First-principles data

With DD-RSH-CAM with spin-orbit coupling, we obtain for wolframite-type GaTaO4 a calculated minimum direct energy gap less the fundamental gap with the dielectric-dependent range-separated hybrid DD-RSH-CAM of 0.21 eV.
With DD-RSH-CAM with spin-orbit coupling, we obtain for monoclinic HfSnO4 (Pc) a calculated minimum direct energy gap less the fundamental gap with the dielectric-dependent range-separated hybrid DD-RSH-CAM of 0.08 eV.
With DD-RSH-CAM with spin-orbit coupling, we obtain for trigonal LaMg2NbN4 (P3121) a calculated minimum direct energy gap less the fundamental gap with the dielectric-dependent range-separated hybrid DD-RSH-CAM of 0.21 eV.
Calculations on tetragonal Cu2BeSiSe4 (I-42m) with DD-RSH-CAM with spin-orbit coupling yield a calculated minimum direct energy gap less the fundamental gap with the dielectric-dependent range-separated hybrid DD-RSH-CAM of 0.07 eV.